{"formula": "gas-phase reaction Pd(PF3)3 → Pd(PF3)2 + PF3", "xc": "a collision-limit estimate on CCSD(T)//PBE0-D3(BJ)", "remark": "not checked against measurements", "upper bound on log10(k∞/s⁻¹) at 200 °C": 8.2, "upper bound on log10(k∞/s⁻¹) at 300 °C": 10.1, "upper bound on log10(k∞/s⁻¹) at 400 °C": 11.4}
{"formula": "gas-phase reaction RuCl4 → RuCl3 + Cl", "xc": "a collision-limit estimate on CCSD(T)//PBE0-D3(BJ)", "remark": "not checked against measurements; a ground state's spin is unsure; the program warned about an electronic state", "upper bound on log10(k∞/s⁻¹) at 200 °C": -7.2, "upper bound on log10(k∞/s⁻¹) at 300 °C": -2.8, "upper bound on log10(k∞/s⁻¹) at 400 °C": 0.3}
{"formula": "gas-phase reaction HfCpH3 → HfCpH2 + H", "xc": "a collision-limit estimate on PBE0-D3(BJ)", "remark": "not checked against measurements", "upper bound on log10(k∞/s⁻¹) at 200 °C": -18.4, "upper bound on log10(k∞/s⁻¹) at 300 °C": -12.2, "upper bound on log10(k∞/s⁻¹) at 400 °C": -7.9}
{"formula": "the gas-phase reaction Sc(iPr)3 → Sc(iPr)2 + iPr", "xc": "a collision-limit estimate on CCSD(T)//PBE0-D3(BJ)", "remark": "not checked against measurements", "upper bound on log10(k∞/s⁻¹) at 400 °C": -2.1}
{"formula": "gas-phase reaction LaCp2(NEtMe) → LaCp2 + NEtMe", "xc": "a collision-limit estimate on PBE0-D3(BJ)", "remark": "not checked against measurements", "upper bound on log10(k∞/s⁻¹) at 200 °C": -14.9, "upper bound on log10(k∞/s⁻¹) at 300 °C": -8.8, "upper bound on log10(k∞/s⁻¹) at 400 °C": -4.5}
{"formula": "gas-phase reaction InMe2(SiH3) → InMe2 + SiH3", "xc": "a collision-limit estimate on CCSD(T)//PBE0-D3(BJ)", "remark": "not checked against measurements", "upper bound on log10(k∞/s⁻¹) at 200 °C": -10.7, "upper bound on log10(k∞/s⁻¹) at 300 °C": -5.7, "upper bound on log10(k∞/s⁻¹) at 400 °C": -2.2}
{"formula": "the gas-phase reaction ZrCl3(OSiH3) → ZrCl2(OSiH3) + Cl", "xc": "a collision-limit estimate on ωB97M(2)//PBE0-D3(BJ)", "remark": "not checked against measurements", "upper bound on log10(k∞/s⁻¹) at 200 °C": -35.7, "upper bound on log10(k∞/s⁻¹) at 300 °C": -26.4, "upper bound on log10(k∞/s⁻¹) at 400 °C": -19.9}